{"formula": "monoclinic Mo6 Te6 Ti1", "sg": "C2/m", "xc": "r2SCAN+rVV10", "bulk modulus B0 [GPa]": 41}
{"formula": "monoclinic Ca1 Po4 Sr1 Th1", "sg": "P2/m", "xc": "r2SCAN", "bulk modulus B0 [GPa]": 23}
{"formula": "trigonal Al2 Mn3 V1", "sg": "P-3m1", "xc": "r2SCAN", "bulk modulus B0 [GPa]": 113}
{"formula": "hexagonal Mn4 Ti1 Zr1", "sg": "P6_3mc", "xc": "PBEsol", "bulk modulus B0 [GPa]": 216}
{"formula": "orthorhombic Cu1 Fe1 O5 Sc2", "sg": "Pmma", "xc": "r2SCAN+U", "bulk modulus B0 [GPa]": 146}
{"formula": "orthorhombic Ba3 H2 O6 Ti3", "sg": "Cmcm", "xc": "r2SCAN", "bulk modulus B0 [GPa]": 100}
{"formula": "monoclinic Co1 Na2 Sn5", "sg": "C2", "xc": "r2SCAN", "bulk modulus B0 [GPa]": 38}
{"formula": "Ca2Fe3RhAs4", "sg": "P42/mcm", "xc": "PBEsol", "bulk modulus B0 [GPa]": 104}
{"formula": "trigonal Fe1 Mo1 Na1 O5", "sg": "P3m1", "xc": "r2SCAN+U", "bulk modulus B0 [GPa]": 71}
{"formula": "tetragonal Ge1 Hf2 Ni9", "sg": "P4/mmm", "xc": "PBEsol", "bulk modulus B0 [GPa]": 206}
{"formula": "Nb2CN", "sg": "R-3m", "xc": "r2SCAN", "bulk modulus B0 [GPa]": 315}
{"formula": "CsFe12Si16O48", "sg": "C2", "xc": "r2SCAN+U+rVV10", "bulk modulus B0 [GPa]": 56}